Calculated properties

Calculations on an O atom (bonded to 1 In, 1 Ga and 2 Zn; 2.88 Å from the defect) at an O vacancy (charge +2; the missing O was bonded to 1 In, 1 Ga and 1 Zn; nearest metals In at 2.5 Å, Zn at 2.7 Å, Ga at 2.8 Å, Zn at 3.0 Å and In at 3.1 Å) in a-InGaZnO4 at a low density of 5.24 g/cm³ with r2SCAN (remark: such values missed their lab check; a learned potential made the glass) yield a ¹⁷O QCC (C_Q) of -3.76 MHz and a η (EFG) of 0.02.